Calculated properties

formula; symmetry; case; method; remark; result
aqueous cleavage of the Si-H bond of SiH-H on an edge of a ten-atom cage cut from silicon and capped with H, as on a (100) face (a cluster model of silicon) by HF2⁻ with NH4⁺; -; 3 additional explicit water molecules, 1 M preassociated etchant, associative pathway; r²SCAN-D4/SMD//B3LYP-D4; this method missed its lab check; "Gibbs energy barrier at 25 °C (largest rise from the reactants or any minimum reached first) 77.3 kJ/mol; log10 of the Eyring rate per bond in s⁻¹ (25 °C, 1 mol/L of preassociated etchant) -0.8"
non-crystalline In–Ga–Zn oxide with [In]:[Ga]:[Zn] = 10:1:1; -; "In atom (bonded to 6 O; to 5 O without the defect; 2.84 Å from the defect) at two interstitial H from a split H2 (charge 0; as one H on metal and a hydroxyl; the metals nearest to either H are In at 1.9 Å, In at 2.0 Å, In at 2.5 Å, In at 2.6 Å and In at 2.7 Å)"; r²SCAN; "such values missed their lab check, which had only other elements; a learned potential made the glass"; "quadrupole coupling C_Q of ¹¹⁵In 305 MHz; field-gradient asymmetry η 0.51"
Mo(CH₂CHCH₂)₃(CH₂CHCH)(a) → Mo(CH₂CHCH₂)₃(a) + CH₂CHCH(a) on oxygen-precovered molybdenum (110) at 9.1 O nm⁻²; -; cell cross-section 1.75 nm^2; optB88-vdW//rev-vdW-DF2; "the same calculation in rev-vdW-DF2 missed its lab check on clean surfaces' barriers; the clean surface was searched harder than the layer; the clean surface's cell may differ in width; the clean surface's value is doubtful"; energy of the transition state less that on the clean surface, both relative to the gas 2.14 eV
amorphous In-Ga-Zn oxide (In:Ga:Zn = 4:1:1); -; "In atom (bonded to 5 O and 1 H; to 5 O without the defect; 2.02 Å from the defect) at interstitial H (charge -1; as H on metal; nearest metals In at 1.9 Å, In at 2.0 Å, In at 2.7 Å, In at 2.9 Å and In at 3.5 Å)"; HSE06 on r²SCAN geometries; "such values missed their lab check, which had only other elements; a learned potential made the glass; usually not the lowest form at this charge"; quadrupole coupling C_Q of ¹¹⁵In -145 MHz
ordered Hf₀.₅Zr₀.₅O₂; Pc; Ta–vacancy defect pair (Ta_Hf–V_O), polar orthorhombic phase, Hf and Zr in alternate (001) planes, charge +3, on the O site with 2 Hf at 2.13 to 2.25 Å and 2 Zr at 2.13 to 2.26 Å, atom: Zr with 6 O at 2.02 to 2.24 Å, 2.3 Å from the defect; PBEsol ΔSCF on r²SCAN geometries; such values missed their lab check, which had only other elements; core-level Zr 3d binding-energy shift (relative to the perfect crystal) 0.41 eV
interstitial O near the interface of Hf0.5Zr0.5O2/SiO2 on Si(001); -; 3.3 Å into the amorphous Hf0.5Zr0.5O2 from interface 3, the second interface of SiO2 with Hf0.5Zr0.5O2, bonded to 1 Hf + 2 Zr at charge -2; HISS; "one site in one model; shallow levels aren't counted; includes a wider rearrangement of the stack; the defect moves or rebonds away from this site"; stable charge across the gap of Si -2 e
hexagonal TaSi₂; P6₂22; Nb at the Si position (Nb_Si); r²SCAN; -; "Bader charge of Nb 0.69 e; magnetic moment of Nb 0 μB; relaxation volume 9.0 Å³; shortest Nb-Si distance 2.65 Å; shortest Nb-Ta distance 2.69 Å"
H-precovered Ru(0001) (7.5 H per nm²) with adsorbed Ru(PF₃)₅; -; cell cross-section 1.59 nm^2; RPBE//rev-vdW-DF2; the same calculation in rev-vdW-DF2 missed its lab check on clean surfaces; "adsorption energy (negative if bound) 0.33 eV; change in adsorption energy from the clean surface (positive if weaker) -0.09 eV"
homogeneous gas-phase protolytic reaction between GaFI₂ and HI producing GaI₃ and HF; -; -; ωB97M-V//ωB97X-D3(BJ); -; "reaction enthalpy at 298 K -38.0 kJ/mol; Gibbs energy of reaction at 100 °C and 1 bar -31.3 kJ/mol; Gibbs energy of reaction at 200 °C and 1 bar -29.0 kJ/mol; Gibbs energy of reaction at 300 °C and 1 bar -26.7 kJ/mol; Gibbs energy of reaction at 400 °C and 1 bar -24.4 kJ/mol"
amorphous In-Ga-Zn oxide (In:Ga:Zn = 1:1:2); -; "Zn atom (with a share of the trapped electrons; neighbours O at 1.95, 2.00 and 2.13 Å; nearest metal Zn at 2.49 Å; 1.78 Å from the defect) at an O vacancy (charge 0; the missing O was bonded to 1 In, 1 Ga and 2 Zn; nearest metals Zn at 1.8 Å, In at 1.9 Å, Zn at 1.9 Å, Ga at 2.5 Å and Zn at 3.4 Å)"; r²SCAN ΔSCF; "not checked against measurements; a learned potential made the glass"; core-level Zn 2p binding-energy shift (relative to its element's mean in the defect-free film) 0.10 eV
a-In-Ga-O (cation ratio In:Ga = 1:5); -; "O atom (bonded to 1 In and 2 Ga; 2.80 Å from the defect) at an O vacancy with two H 4.0 and 5.8 Å away (charge +2; as one H on metal and a hydroxyl; the missing O was bonded to 3 Ga; the metals nearest to the vacant site are Ga at 2.1 Å, Ga at 2.2 Å, Ga at 2.6 Å, Ga at 2.8 Å and Ga at 3.0 Å)"; LAK on r²SCAN geometries; "such values missed their lab check; a learned potential made the glass; includes a lasting rearrangement of the glass"; quadrupole coupling C_Q of ¹⁷O 5.67 MHz
clean β-Ga₂O₃(010) surface; -; "Cl atom (bonded to Hf; Cl-Hf 2.36 Å) of intact adsorbed HfCl4, surface concentration Γ = 0.73 nm⁻²"; r²SCAN ΔSCF on r²SCAN+rVV10 geometries; "its lab check passed, but had no case like this; the surface is metastable, as it has a lower form; at best metastable, as a reacted form is lower; a bond of the surface opens"; core-level Cl 2p3/2 binding energy (from the vacuum level of the adsorbate-free surface, calibrated to one measured line) 204.08 eV